Simulation summary

formula; space group; theory; result
Mg2ZnO3; P-3m1; HSE06; theoretical smallest direct gap 5.11 eV
Bi4MgTe7; P-3m1; AMSET without the carriers' screening of phonons (r²SCAN's bands fitted to HSE06's, with spin-orbit coupling); intrinsic hole–polar-phonon scattering rate at 600 K 99.6 per ps
Cs3CoBr5; I4/mcm; r²SCAN+U; "G 7 GPa; Young's modulus (Y) 17 GPa"
Ba2TaS4; I4/mmm; G0W0 from r²SCAN; "excited-electron lifetime at 2 eV from one-shot GW 1.81 fs; electron IMFP at 2 eV (G0W0) 0.8 nm; electron IMFP at 5 eV (G0W0) 1.1 nm; inelastic lifetime τ of 2 eV holes in the G0W0 approximation 7.8 fs; hole IMFP at 2 eV (G0W0) 1.6 nm"